Computed values

Crystal  Space group  System  Functional  Remark  Result
Ag3VSe2S2  Cmm2  electrons  HSE06 with spin–orbit coupling  The electrons are so heavy that they may hop rather than move in bands, which the calculation assumes  thermoelectric power (TEP) at 600 K with doping of 1e+18 per cubic centimetre -850 μV/K; thermoelectric power (TEP) at 600 K with doping of 1e+19 per cubic centimetre -652 μV/K; thermoelectric power (TEP) at 600 K with doping of 1e+20 per cubic centimetre -454 μV/K; thermoelectric power (TEP) at 600 K with doping of 1e+21 per cubic centimetre -256 μV/K
Hf-Fe-Rh compound Hf5FeRh4  P4/mmm  -  r²SCAN with spin–orbit coupling  -  magnetocrystalline anisotropy K 0.16 MJ/m³; magnetocrystalline anisotropy (MCA) 0.17 meV per magnetic atom
CaSnO3 (0001) [R-3] deposited on Bi2OS2 (001) [P4/nmm]  -  -  r²SCAN+rVV10 with HSE06 band edges  -  valence band offset (CaSnO3 relative to Bi2OS2) -0.61 eV; conduction band offset (CaSnO3 relative to Bi2OS2) 3.52 eV
dysprosium iron antimonide (Dy6FeSb2)  P-62m  -  r²SCAN+rVV10  -  energy above the ground-state hull 20 meV/atom